TiFe4Al8 [I4/mmm], at 5 GPa
functional: PBEsol
magnetization M: 0.35 μ_B/atom

Mg3CuO4 [Cmmm]
functional: HISS
magnetization M: 0.12 μ_B/atom

Fe5GaSi2 [I4/mmm]
functional: PBEsol+SOC
magnetization M: 0.37 μ_B/atom

L10 FePd [P4/mmm], spins up-up-down
functional: LDA (VWN)
magnetization M: 0.52 μ_B/atom
experiment: FePd (disordered fcc, Fm-3m): saturation moment per atom 1.5 μB (298 K, atomically disordered)

NiVO4 [Imma], -2.4% biaxial strain in the (001) plane
functional: PBEsol
magnetization M: 0.05 μ_B/atom

Co5PdPt2 [R3m]
functional: r2SCAN
magnetization M: 1.29 μ_B/atom

Pb2FeMoO6 [Fm-3m], on the lattice of Ba2FeMoO6
functional: WC
magnetization M: 0.40 μ_B/atom

HfCr3C2N2 [R-3m]
functional: PBEsol
remark: not the ground state; doubtful
magnetization M: 0.72 μ_B/atom

PdRuF6 [P-3]
functional: optPBE-vdW
magnetization M: 0.07 μ_B/atom

MnGa2Se4 [I-4], spins up-up-down-down
functional: SOGGA
magnetization M: 0.00 μ_B/atom

CoRuCu16 [C2/m]
functional: SOGGA
magnetization M: 0.09 μ_B/atom

CrRhPtPd [P4mm]
functional: HSE06
magnetization M: 0.00 μ_B/atom